Calculated properties

Formula; Symmetry; System; Functional; Remark; Result
Cr4SnSe8; F-43m; at 600 K; r2SCAN; -; "median free path (heat carriers) 45 nm; median speed (heat carriers) 2.0 km/s; median lifetime (heat carriers) 17 ps"
Ca3Sb4Sr2; #14; -; r²SCAN + spin-orbit coupling; The undoped crystal's own electrons and holes change the coefficient by 10 μV/K or more up to 10¹⁸ per cm³ at 300 K, up to 10²⁰ at 600 K and up to 10²⁰ at 900 K, and the second set's often at heavier doping and lower temperature too. Those values, of which some even have their sign reversed, hang on the gap, and on giving electrons and holes the same relaxation time. r2SCAN usually makes a gap too narrow. HSE06 gives these bands a gap of 0.52 eV; "undoped conductivity over relaxation time (third, 300 K) 0.019 ×10¹⁸ per Ω m s; undoped conductivity over relaxation time (third, 600 K) 0.64 ×10¹⁸ per Ω m s; undoped conductivity over relaxation time (third, 900 K) 2.2 ×10¹⁸ per Ω m s"